r2SCAN meta-GGA predicts that AgCu6 (No. 148) has a lattice constant a of 6.850 angstrom, a unit cell dimension c of 6.364 angstrom, a crystal density of 9.422 g/cm3, an average nearest-neighbor distance ⟨d_NN⟩ of 2.527 angstrom and a minimum distance between any two atoms of 2.513 angstrom. r2SCAN meta-GGA predicts that the NiCu5 (11-20) surface (No. 164) (7.5 Å thick) has a magnetization M of 0.07 μB per atom. DFT (PBEsol) predicts that the LaRu2GeN (100) surface (No. 63) (7.9 Å thick) has a WF of 3.85 eV. r2SCAN meta-GGA predicts that a neutral Ni-on-Sn antisite (Ni_Sn) in UNi4Sn (No. 216) (cell size N_atoms = 24) (remark: doubtful) has a total magnetic moment per cell of 7.334 μB. r2SCAN meta-GGA predicts that In3GaSbAs3 (Pm) has a mean atomic volume of 29.2 Å^3/atom. r²SCAN+SOC predicts that Sc3Ag2RhGe3 (No. 38) has a density of states within about 0.4 eV of the Fermi energy of 0.451 states/eV per atom. DFT (PBEsol) predicts that a neutral Zn vacancy (site 2 of 3) in Ba4PdZn3 (Pmm2) (32-atom cell) has a density of states within about 0.4 eV of the Fermi energy of 0.886 states/eV per atom. DFT-LDA gives CuAgHgSiSe2Te2 (No. 39) an optical absorption threshold at 10 per micron of 1.319 eV, a spectral reflectance at 589 nm of 34.85 %, a refractive index at 589 nm of 3.243, a k (589 nm) of 1.381, a refractive index at 193 nm of 1.652 and a k (193 nm) of 2.108.